r2SCAN+rVV10 run on pyridine adsorbed on chlorinated monoclinic HfO2(-111), with 2.3 terminal Cl and 6.9 bridging Cl per nm², coverage 0.76 per nm², intact finished: shortest nonbonded distance from adsorbate N to surface Hf = 3.68 Å